Simulation summary

compound & symmetry & functional & remark & formation energy [eV/atom] \\
\hline
Ca$_{2}$ZnSSe$_{2}$ & Cmc2$_{1}$ & WC & doubtful: it includes the strain energy of another functional's geometry & -1.5 \\
SrPbSn2O6 & R3 & DFT (PBEsol) & - & -1.9 \\
In$_{4}$Ga$_{2}$NPSb$_{4}$ & Pmm2 & hybrid DFT (HSE06) & - & 0.0 \\
LiLu$_{2}$AuO$_{2}$Te$_{2}$ & P-4m2 & revTPSS & doubtful: it includes the strain energy of another functional's geometry & -2.0 \\
Au$_{3}$Li & P4/mmm & PET-OMAD-S (machine-learned potential) & - & -0.2 \\
Tl$_{2}$SnZn$_{2}$Te$_{4}$ & C2/m & PET-MAD-S 1.6 (machine-learned potential) & - & -0.4 \\
NaBaSb & P4/nmm & vdW-DF3-opt2 & - & -0.9 \\
MgSiPAs & I2$_{1}$2$_{1}$2$_{1}$ & LAK & doubtful: it includes the strain energy of another functional's geometry & -0.4 \\